First-principles data

1. m-ZrO2, zirconium–oxygen divacancy (VZr–VO), charge -1, spin 1/2, on the O site with 3 Zr at a mean 2.09 Å, about C1 symmetry, nucleus: Zr with 7 O at 2.06 to 2.26 Å, 2.22 Å from the atom with the most spin: DD-PBE0 on HSE06 geometries (remark: this charge is never the stable one) quadrupole coupling eQVzz/h of ⁹¹Zr -27.0 MHz, net spin on the atom (in its Voronoi cell) -0.013 electrons
2. HfZrO4 (Pc), vacancy of O next to interstitial H, polar orthorhombic phase, Hf and Zr in alternate (001) planes, charge -2, spin 1/2, on the O site with 1 Hf and 2 Zr at a mean 2.11 Å, about C1 symmetry, nucleus: Zr with 1 H at 2.10 Å and 6 O at 2.10 to 2.75 Å, 3.17 Å from the atom with the most spin: DD-PBE0 on HSE06 geometries (remark: not checked against measurements) quadrupole coupling eQVzz/h of ⁹¹Zr 27.3 MHz